| compound | space group | system | method | remark | result |
|---|---|---|---|---|---|
| Hg3BiI3 | Pm | -1.5% uniaxial strain along [010] | WC | - | energy relative to the unstrained cell 0.497 meV/atom; uniaxial stress, positive in tension -0.260 GPa |
| RbGdS2 | P63/mmc | - | PBEsol+SOC | - | largest spin moment on one atom 6.734 μB; largest orbital moment on one atom, in size 0.031 μB |
| NiFe5Cr | R3m, rhombohedral | - | DFT-r2SCAN | doubtful | net moment 1.8 μB/atom |
| Mn2NbZr2 | Immm, orthorhombic | - | DFT-r2SCAN | - | energy of formation 0.1 eV/atom |